Simulation summary

We ran PET-OMat-S (machine-learned potential) on trigonal Ga2NP (space group P3m1, No. 156) and found that its E_form is -0.21 eV atom⁻¹.

We ran PET-OMAD-S (machine-learned potential) on hexagonal copper(I) fluoride (CuF) (space group P63mc, No. 186) (remark: without LO-TO splitting) and found that its highest Γ-point phonon frequency is 429 cm^-1.

When MnFe3Ge8 (space group C222) (+2% uniaxial strain along [010]) is calculated with DFT (PBE), the density of states within about 0.4 eV of the Fermi energy is 0.504 states/eV per atom, the degree of spin polarisation around EF is -18.87 % and the largest local magnetic moment (spin contribution) is 1.285 μB.

We ran PW91 on hexagonal Cu6Ir3Pt (space group P-6m2, No. 187) ((0001) plane strained biaxially by +2.4%, remaining dimensions unchanged) and found that its computed band gap is 0.00 eV.